Computed values

BiSbSeTe<sub>2</sub>, substitutional Cl impurity at the Se site in a sheet, 1/4 substitution
functional: PBE
lattice parameter a: 4.369 Å
b-axis length: 7.475 Å
distance between the outermost atomic planes: 7.103 Å
mean distance between the dopant and its 6 nearest neighbours: 3.155 Å
relative change in area per atom: 2.654 %

Pb<sub>2</sub>SnSi<sub>3</sub>Ge<sub>6</sub> (P31m)
functional: r²SCAN
lattice parameter a: 7.192 Å
lattice constant c: 6.906 Å

Ga<sub>2</sub>In<sub>2</sub>PSb<sub>3</sub> (R3m)
functional: PBEsol
lattice parameter a: 4.352 Å
lattice constant c: 42.99 Å

ordered PtS<sub>0.5</sub>Se<sub>1.5</sub> (P3m1)
functional: PBE+D3(BJ)
lattice parameter a: 3.724 Å
lattice constant c: 9.545 Å